Simulation summary

DFT-PBEsol run on single Ag adatom on 1.5% biaxially tensile-strained Au(111) (remark: not checked against measurements) finished: hopping diffusion barrier in the easiest direction = 0.105 eV
PBEsol on HSE06 geometries run on monoclinic hafnium dioxide, pair made of Sn replacing Hf and Ba replacing Hf, charge -1, spin 1/2, about C1 symmetry, nucleus: O with 1 O at 2.04 Å and 3 Hf at 2.11 to 2.23 Å, with the most spin finished: isotropic ¹⁷O hyperfine coupling a = -55.0 MHz, axial ¹⁷O hyperfine coupling b (A∥ = a + 2b) = -77.8 MHz, quadrupole coupling eQVzz/h of ¹⁷O = -6.29 MHz, net spin on the atom (in its Voronoi cell) = 0.483 electrons
DFT (r2SCAN) run on an O vacancy with added H near the interface of amorphous ZrO2 on amorphous Al2O3, 0.1 Å into the amorphous Al2O3 from interface 1 (remark: one site in one model; not checked against measurements) finished: binding energy (positive if bound) relative to a free H atom (charge +1 before and after) = 3.70 eV, binding energy (positive if bound) relative to a free H atom (charge 0 before and after) = 2.59 eV
r2SCAN with half a core hole run on amorphous In-Ga-Zn-O (In:Ga:Zn = 2:1:3), O atom (neighbours Ga at 1.82 Å (which has 5 O), In at 2.09 Å (5 O), In at 2.17 Å (5 O)), defect-free, melt-quenched sample 2, broadened by 1 eV, energy scale aligned to the experimental peak of ZnO (remark: such values missed their lab check; a learned potential made the glass) finished: onset of the O K-edge absorption (where the cross-section reaches 0.25 Mb) = 531.53 eV, centroid of the O K-edge absorption (over 528 to 548 eV) = 539.09 eV, peak energy of the O K-edge absorption (1st of 3 peaks) = 534.5 eV, peak energy of the O K-edge absorption (2nd of 3 peaks) = 538.7 eV, peak energy of the O K-edge absorption (3rd of 3 peaks) = 541.5 eV
hybrid DFT (HSE06) run on tetragonal Mg1 Se2 Zn1 (P4̄m2, No. 115), B replacing Se, alloy with an ordered atomic arrangement (remark: this charge state isn't settled) finished: distance from the B atom to its nearest neighbour, Se (charge +3) = 2.08 Å, displacement of the B atom from the lattice site (charge +3) = 2.35 Å, distance from the B atom to its nearest neighbour, Zn (charge 0) = 2.08 Å, displacement of the B atom from the lattice site (charge 0) = 0.40 Å, distance from the B atom to its nearest neighbour, Zn (charge -2) = 2.02 Å, displacement of the B atom from the lattice site (charge -2) = 0.06 Å
r2SCAN+rVV10//rev-vdW-DF2 run on reaction 1/2 [ScCl3]2(g) + 5/6 Si3H8(g) → ScSi(s) + 3/2 SiCl2(g) + 10/3 H2(g) (remark: this method missed its lab check, putting depositions too far uphill) finished: electronic reaction energy = 3.60 eV, reaction free energy with each gas at 1 bar (200 °C) = 1.54 eV, reaction free energy with each gas at 1 bar (300 °C) = 1.16 eV, reaction free energy with each gas at 1 bar (400 °C) = 0.78 eV
r2SCAN+rVV10 run on α-cristobalite SiO₂(101) surface with 4.9 single silanol groups per nm², band of the Mo-Cl stretch of Cl bonded to Mo (mixed with the skeletal bend at Mo bonded to Cl and three O; one mode per cell) at the reacting site after the step O-SiMe3* + MoO2Cl2 → O-MoO2Cl* + SiMe3Cl (earlier: SiMe3(NMe2) binds at O-H and loses NMe2 as HNMe2), cell area 1.6 nm² (remark: such values missed their lab check in r2SCAN+rVV10; the product may have lower forms; less sure, as it couples to atoms that were held) finished: harmonic wavenumber = 426 cm-1, harmonic wavenumber with D in place of H = 418 cm-1
LAK on r2SCAN geometries run on amorphous In-Ga-Zn oxide (In:Ga:Zn = 3:1:1), Zn atom (neighbours O at 1.94, 1.97, 2.05 and 2.49 Å; H at 1.73 Å; nearest metal Ga at 2.87 Å; 1.73 Å from the defect) at an O vacancy holding two H (charge 0; as two H on metals; the missing O was bonded to 2 In and 1 Ga; nearest metals In at 1.8 Å, Ga at 2.0 Å, In at 2.9 Å, Zn at 3.1 Å and In at 3.3 Å) (remark: such values missed their lab check; a learned potential made the glass; includes a lasting rearrangement of the glass) finished: quadrupole coupling C_Q of ⁶⁷Zn = 11.2 MHz, field-gradient asymmetry η = 0.37
hybrid DFT (HSE06) run on monoclinic ZrO2 (P21/c), La on Zr's site next to Ta on Zr's site, charge +1, spin 1/2, about C1 symmetry, nucleus: La with 7 O at 2.24 to 2.46 Å, part of the defect, 4.42 Å from the atom with the most spin (remark: hardly checked against measurements for such a metal; a lower, rearranged state exists; the isotropic part lacks core polarization) finished: principal ¹³⁹La hyperfine value (smallest in size) = 56.5 MHz, principal ¹³⁹La hyperfine value (middle in size) = 57.0 MHz, principal ¹³⁹La hyperfine value (largest in size) = 142 MHz
r2SCAN-D4/SMD//B3LYP-D4 run on aqueous-phase Si-O bond-breaking reaction between the H₂PO₄⁻ anion and Si(OH)₃-OH, with 3 extra explicit water molecules and 1 M etchant, via an associative route (remark: this method missed its lab check) finished: Gibbs energy of the first transition state relative to the separated reactants (Si-O forms, 25 °C) = 34.4 kJ/mol, Gibbs energy of the first intermediate relative to the separated reactants (adduct, 25 °C) = 32.3 kJ/mol, Gibbs energy of the second transition state relative to the separated reactants (2 H transfers, 25 °C) = 46.4 kJ/mol, Gibbs energy of the second intermediate relative to the separated reactants (adduct, 25 °C) = 44.4 kJ/mol, Gibbs energy of the third intermediate relative to the separated reactants (adduct, 25 °C) = 42.0 kJ/mol
RPBE run on B GB diffusion, Σ5 (001) twist boundary in fcc Ir (remark: the same calculation in r2SCAN missed its lab check) finished: segregation energy from its most stable site in bulk Ir (negative if bound) = -1.25 eV
HSE06 at r2SCAN's lattice run on alpha-aluminium oxide (R3̄c, No. 167), pair made of Y replacing Al and C replacing Al, charge -1, C1 symmetry, local vibrational mode: the 2nd highest of 2 found about its light atoms (remark: its lab check passed, but had no case like this; the structure may be metastable in r2SCAN; may lie within the host's longitudinal optical band) finished: harmonic wavenumber = 936 cm-1
G0W0@r2SCAN + r2SCAN relaxation energies run on cubic Al3 In1 P4 (P4̄3m, No. 215), O replacing P, alloy with an ordered atomic arrangement (remark: the host's gap may be too narrow; not converged with the cell's size; not checked against measurements) finished: transition level above valence band (+1/-1) = 1.61 eV
hybrid DFT (HSE06) run on F_i defect in amorphous In-Ga-Zn oxide, cation ratio In:Ga:Zn = 2:2:1, mean over 3 sites with 2 In around the defect's anion, Fermi level at the conduction band minimum, against ½F2 (remark: a learned potential made the glass; not checked against measurements) finished: formation energy (charge -1) = -3.16 eV
TASK on r2SCAN+rVV10 geometries run on 2H-MoS2 (P63/mmc) with Sn on 4.17% of the Mo sites (7.7×10²⁰ cm⁻³), bulk layered crystal, periodic array of neutral dopants, at the undoped r2SCAN+rVV10 lattice, site symmetry mm2, no spin-orbit coupling (remark: not checked against measurements; another form is close in energy, and other methods may prefer it; its carriers are neither clearly free nor bound; the valence band edge is ill-defined) finished: computed mean energy of the majority-spin impurity band in the gap (above the valence band edge) = 1.03 eV, computed bottom of the majority-spin impurity band in the gap (above the valence band edge) = 0.80 eV, computed top of the majority-spin impurity band in the gap (above the valence band edge) = 1.12 eV, filling of the majority-spin impurity band in the gap = 0.0 %, share on Sn of the majority-spin impurity band in the gap = 0.0 %, share on Sn's neighbors of the majority-spin impurity band in the gap = 4 %
DFT-PBEsol run on (Ta, N) co-substituted perovskite SrZrO₃ (1 Ta on Zr sites and 1 N on O sites per 8 formula units), lowest-energy config. found, stress = 0, SG P1, pseudocubic a ≤ b ≤ c (remark: not checked against measurements) finished: lattice constant a = 4.065 Å, lattice constant b = 4.074 Å, lattice constant c = 4.105 Å, volume per formula unit = 67.99 Å³, mean bond angle at the anions that join octahedra = 156.1 degrees, largest deviation of a cell angle from 90° = 0.4 degrees
rev-vdW-DF2 run on bilayer of GaSe-type GaInS2 (S-Ga-In-S from the bottom) on HfSe2 sliding from AbC AbbA to AbC BccB stacking, registry given bottom first, anions in caps, strained to a shared lattice constant a (remark: not checked against measurements) finished: lattice constant = 3.734 Å, change in the electrostatic potential step (vacuum above minus below) = -25.8 mV, switchable 2D polarization (half the magnitude of the change in the vertical dipole per area) = 0.114 pC/m
harmonic transition-state theory on optB88-vdW//rev-vdW-DF2 run on CH₄* → CH₃* + H* step on Mo₃Si(110) with Si termination and 7.4 CH₃ per nm² preadsorbed, surface cell area 1.35 nm² (remark: the same calculation in rev-vdW-DF2 missed its lab check on clean surfaces' barriers; the layer rearranges into a lower form than its reference; the layer has a lower arrangement that the search missed; the barrier may be too high, as the path starts above the reactants' lowest state; the layer rearranges into a higher form than its reference, and a lower one may exist) finished: log10 of the backward rate constant in s⁻¹ (300 °C, per site at unit coverages) = 9.1
r2SCAN on r2SCAN+rVV10 geometries run on clean β-Si₃N₄(101̄0) surface, C atom (bonded to H, 2 C and Ru; one of 10 alike) of intact adsorbed RuCp2, at a coverage of 0.76/nm² finished: Bader charge of C (ground state) = -0.16 e, Bader charge of C (with the core hole, counting its charge) = -1.24 e, adsorbate's gain of Bader electrons with the core hole (which overstates the charge transfer) = 0.21, range of the initial-state C 1s shifts over the like atoms (highest less lowest) = 0.60 eV
ωB97X-D3(BJ) run on gaseous TeMe(OSiMe3)⁺, doublet, cation of: methyl(trimethylsiloxo)tellurium finished: zero-point energy = 4.154 eV
harmonic transition-state theory on r2SCAN+rVV10//rev-vdW-DF2 run on dissociation of adsorbed MoBr₄ into MoBr₃* and Br* on Si-terminated MoSi₂(112) (tetragonal phase) bearing 6.5 CH₃ per nm², surface cell area 1.24 nm² (remark: the same calculation in rev-vdW-DF2 missed its lab check on clean surfaces' barriers; the surface itself rearranges; the layer rearranges into a higher form than its reference, and a lower one may exist; an adsorbed state may be short-lived; the layer has a lower arrangement that the search missed; may include a further rebuilding of the surface; may be too fast, as any rise to the separated fragments isn't counted) finished: log10 of the forward rate constant in s⁻¹ (200 °C) = -0.1, log10 of the forward rate constant in s⁻¹ (300 °C) = 1.6, log10 of the forward rate constant in s⁻¹ (400 °C) = 2.9
DD-r2SCAN run on periclase (magnesia), Cr replacing Mg, spin magnetic moments of 2 and 3 μB in charge states +2 and +1, respectively (remark: such values missed their lab check) finished: vertical emission energy if radiative (electron capture at charge +2) = 6.23 eV, vertical photoionization energy (hole release from charge +2) = 2.39 eV
r2SCAN on r2SCAN+rVV10 geometries run on In₂O₃(111) (bixbyite, hydroxylated, bridging OH: 3.4 nm⁻²), Cl atom (in Cl5Si2; bonded to Si; accepting an H bond from O) of the adsorbed product of the step O-H* + Si2Cl6 → O-Si(SiCl3)Cl2* + HCl (SiCl3 = trichlorosilyl), at a coverage of 0.56/nm² (remark: the product may have lower forms) finished: Bader charge of Cl (ground state) = -0.75 e, Bader charge of Cl (with the core hole, counting its charge) = -0.01 e, adsorbate's gain of Bader electrons with the core hole (which overstates the charge transfer) = 0.15
r2SCAN with HSE06 band edges run on hexagonal germanium oxide, K at an interstitial site, Δμ_i = 0 for all elements, relative to the elemental phases (remark: a lower state may be missing; not checked against measurements) finished: formation energy with Fermi level in mid gap = -1.76 eV, most stable charge with Fermi level in mid gap = 1 e